1. platinum at the coincidence interface joining Ru(0001) to β-Si3N4(0001), substituting for Ru 1.2 Å from the interface plane, one solute atom per 1.58 nm², matched at 25:3 surface cells, rotated by 30°, Si3N4 strained by 2.6% and 2.6%: r²SCAN (remark: not checked against measurements; an idealized interface, with no sites tried inside the Si3N4) impurity segregation energy with respect to the substitutional position in bulk Ru (negative = attractive) -0.75 eV